Compound  Case  Theory  Remark  Result
monolayer NbOCl2 in the NbOI2 structure  ε_xx = ε_yy = -2%, geometry optimized from a polar structure  r2SCAN+rVV10  not checked against measurements; it has no polar well  unit-cell length along the metal–oxygen chain direction 3.788 Å; lattice vector length along the halogen-bridged axis 6.547 Å; thickness between the outermost atomic planes 3.93 Å; dimerization of the metal atoms, long minus short metal–metal separation across the halogen bridges 0.766 Å; 2D stress along the M–O chain direction, tension positive -2.73 N/m; 2-dimensional stress along the halogen-bridged axis, positive when tensile -1.60 N/m
monolayer NbOBr2 in the NbOI2 structure  ε = +2% along the M–O chain direction, halogen-bridged axis held fixed, relaxed from a polar initial structure  r2SCAN  not checked against measurements  unit-cell length along the metal–oxygen chain direction 3.963 Å; lattice vector length along the halogen-bridged axis 7.033 Å; thickness between the outermost atomic planes 4.19 Å; dimerization of the metal atoms, long minus short metal–metal separation across the halogen bridges 1.005 Å; 2D in-plane polarization P_in 197 pC/m; Z_eff per metal atom over its polar displacement 8.9 e